SrAuP (strontium gold phosphide) (space group #36), (100)-oriented surface, film thickness 12.0 Å | HSE12s | VBM depth below vacuum: 4.51 eV
Fe3Pt2Ni5 (space group P2/m) | r²SCAN | N(E) within ~0.4 eV of EF: 0.747 states/eV per atom | degree of spin polarisation around EF: -55.49 % | highest spin moment of any atom: 3.066 μB
SrPd₃CuB (strontium palladium copper boride) (space group #191), indium-for-palladium substitution (In_Pd), 1/18 substitution | HSE06 (remark: doubtful: it includes the strain energy of another functional's geometry) | energy of substitution: 1.56 eV
PdAu7 (space group Fm-3m), neutral Pd vacancy, 32-atom cell, Pd-rich | PET-MAD-S 1.6 (machine-learned potential) | formation enthalpy: 1.00 eV